Hf$_{0.5}$Zr$_{0.5}$O$_2$:Er (Pca2₁, 6.25% cation-site substitution, 1.56% of O sites vacant for charge balance) ((001) thin film, in-plane biaxial strain 0%, one Hf$_{15}$Zr$_{15}$Er$_2$O$_{63}$ quasirandom supercell, homogeneous ferroelectric switching with the path passing through the tetragonal polymorph) was studied in HSE06 on r2SCAN+rVV10 geometries (remark: 4f levels left out), where its computed band gap (at the transition state) equals 5.4 eV.
Within harmonic transition-state theory on RPBE//rev-vdW-DF2, the reaction RuCp2* → Ru(Cp)* + (Cp)* on Al-terminated RuAl(100) precovered with 5.0 C2H5 per nm² (1.61 nm² cell) (remark: a lower path may have been missed; DFT didn't follow the whole path; may be too fast, as any rise to the separated fragments isn't counted; the reactant is unbound in this method, so this means little) is found to have a log10 of the forward rate constant in s⁻¹ (200 °C) of -35.2, a log10 of the forward rate constant in s⁻¹ (300 °C) of -27.1 and a log10 of the forward rate constant in s⁻¹ (400 °C) of -21.3.
Within rev-vdW-DF2, AlH2(iPr-amd) adsorbed on Al/Cu-terminated θ-CuAl2(101) (iPr-amd: N,N'-diisopropylacetamidinate) is found to have a shortest bond from adsorbate Al to surface Cu of 2.42 Å, a shortest bond from adsorbate Al to surface Al of 2.87 Å, a shortest bond from adsorbate N to surface Al of 2.13 Å, a shortest bond from adsorbate H to surface Cu of 1.70 Å, a shortest bond from adsorbate H to surface Al of 1.88 Å and a Al-C bond length within the adsorbate of 2.42 Å.
Within PBE0-D3(BJ)//ωB97X-D3(BJ), the reactant complex of the gas-phase abstraction Ru(C6H6)(chd) + Br → Ru(cyclo[CH2CHCHCHCHCH])(C6H6) + HBr (doublet; chd: 1,3-cyclohexadiene) (remark: not checked against measurements) is found to have an enthalpy at 298 K relative to the separated reactants of -124.2 kJ/mol.
An O atom (bonded to 3 In and 1 Zn; 2.90 Å from the defect) at an O vacancy holding one H (charge -1; as H on metal; the missing O was bonded to 3 In and 1 Ga; nearest metals In at 2.2 Å, In at 2.6 Å, Ga at 2.7 Å, In at 2.8 Å and In at 3.3 Å) in amorphous mixed oxide of indium, gallium and zinc in the atomic proportions 5:1:6 was studied in LAK on r2SCAN geometries (remark: such values missed their lab check; a learned potential made the glass; it may ionize in a larger cell; metals trap two of the electrons, and in HSE06 such forms are almost never as stable as charge +1), where its quadrupole coupling C_Q of ¹⁷O equals -2.78 MHz.
The etch step (*N)3Si(NH2) + HF(g) → (*N)3SiF + NH3(g) (HF replacing NH2, with a neighbouring group of the surface as the proton's relay) on amorphous Si3N4 with 4.3 NH2 and 4.3 NH per nm² (at the Si that starts bonded to N at 1.73, N at 1.73, N at 1.79 and N at 1.79 Å, whose 1.73 Å bond breaks, 1.16 nm² cell) was studied in HSE06-D3(BJ)//r2SCAN+rVV10 (remark: r2SCAN+rVV10 missed its lab check on barriers; a higher saddle may lie on the way; its edge-sharing tetrahedra may be unusually reactive; one patch of a glass that a learned potential made; one site of one small amorphous model; the surface is metastable, as it has a lower form), where its activation barrier (from the adsorbed state) equals 1.31 eV, its transition-state energy (relative to the separated reactants) equals 0.37 eV and its reverse barrier (from the adsorbed products) equals 1.66 eV.
Within r2SCAN, a N vacancy adjacent to a C substitutional on N in 2H-AlN (Cs geometry, charge q = 0) is found to have a mean distance from C to 3 Al neighbours (for the defect's C) of 1.884 Å and a net spin moment of 0 μB.
Within optB88-vdW//rev-vdW-DF2, the splitting of adsorbed SiH$_2$Cl$_2$ into adsorbed SiH$_2$Cl and one Cl adatom on the Si-terminated (112) face of tetragonal WSi$_2$ precovered with chlorine at an areal density of 8.0 atoms/nm² (A = 1.24 nm²) (remark: the same calculation in rev-vdW-DF2 missed its lab check on clean surfaces' barriers; the layer has a lower arrangement that the search missed; the barrier may be too high, as the path starts above the reactants' lowest state; the surface itself rearranges; counts from the reactant's rearranged layer; the top may be too high, as its layer is in a higher form than the reactant's; may include a further rebuilding of the surface) is found to have an energy of the transition state relative to the gas-phase reactant of 1.79 eV and an energy of the transition state less that on the clean surface, both relative to the gas of 1.77 eV.